bare Mo(110), band of the symmetric Mo-C stretch of CH bonded to two C and two Mo (mixed with the Mo-C stretch of CH bonded to two C and Mo; skeletal bend at CH bonded to two C and two Mo; one mode per cell) at the reacting site after the step RuCp2 → Ru(C5H5)* + C5H5*, 1.1 nm² cell by rev-vdW-DF2 (remark: not checked against measurements; the product may have lower forms) → infrared intensity (per cell, field normal to the surface) 0.1 km/mol
diamond cubic Si, Si self-interstitial (Si_i), μ_tot(q = +2) = 0 μB, μ_tot(q = +1) = 1 μB by HISS + one-dimensional multiphonon theory with HSE06 coupling (remark: one charge is never the lowest (negative U); such values missed their lab check badly, and real capture can be far faster) → direct multiphonon capture cross-section at 300 K (hole capture at charge +1) 1.4e-18 cm²
subsurface interstitial F under the Rh(100) surface, the most weakly bound atom of an adsorbed layer of 10.4 F atoms/nm² (6 per cell), with the others left on the surface, most stable site up to 2.15 Å deep by rev-vdW-DF2 (remark: metastable, as a structure with another adatom moved lies lower) → vibrational frequency of F in the fixed host (lowest of three modes) 313 cm⁻¹, vibrational frequency of F in the fixed host (middle of three modes) 407 cm⁻¹, vibrational frequency of F in the fixed host (highest of three modes) 420 cm⁻¹
bare Al(111), ordered monolayer of the alkyne C20H38 (R-C≡CH → RCC* + ½ H2, R = octadecyl), 3.63 molecules per nm², 1 per cell by rev-vdW-DF2 (remark: this kind of calculation missed its lab check) → monolayer thickness (from the uncoated surface's top atom to the molecules', not counting H) 17.5 Å
Al-doped antipolar orthorhombic Pbca HfO2 with 12.5% Al on the cation sites and 3.12% charge-compensating O vacancies on the O sites, on a (111) polar-phase template at -2% epitaxial strain, in its own energetically favored orientation, one Hf28Al4O62 quasirandom configuration by HSE06 on r2SCAN+rVV10 geometries (remark: not checked against measurements) → calculated band gap (counting any defect levels) 5.57 eV
a single Hf adatom at an A step (with a square microfacet) of Re(0001) by transition-state theory on r2SCAN+rVV10 (remark: this method missed its lab check on barriers; the prefactor is assumed, and may be tenfold off) → rate per path of descending the step by exchange (25 °C) 0.055 s⁻¹, rate per path of descending the step by exchange (100 °C) 27 s⁻¹, rate per path of descending the step by exchange (250 °C) 32000 s⁻¹, rate per path of descending the step by exchange (400 °C) 1.6e+06 s⁻¹
a-Ga-Zn-O (cation ratio Ga:Zn = 2:1), O vacancy with one H 3.0 Å away (charge 0; as H on metal; the missing O was bonded to 2 Ga and 2 Zn; the metals nearest to the vacant site are Ga at 1.9 Å, Zn at 2.1 Å, Ga at 2.1 Å, Zn at 3.2 Å and Ga at 3.2 Å) by HSE06 on r2SCAN geometries (remark: not checked against measurements; a learned potential made the glass; this form is never the stable one in HSE06) → standard deviation of the whole ESR pattern from In, Ga and H hyperfine splittings 95.4 mT, standard deviation of the whole ESR pattern from In, Ga and H hyperfine splittings (without the nucleus that adds most) 3.2 mT, participation ratio of the spin (as a share of a cell of about 170 atoms) 0.029
zinc-blende GaP in F-43m, Mg on Ga's site next to a vacancy of P, charge +1, spin 1/2, about C3v symmetry, nucleus: P with 4 Ga at 2.36 to 2.37 Å, 5.78 Å from the atom with the most spin, mean of 3 alike by PBEsol on HSE06 geometries (remark: this charge is never the stable one) → net spin on the atom (in its Voronoi cell) 0.008 electrons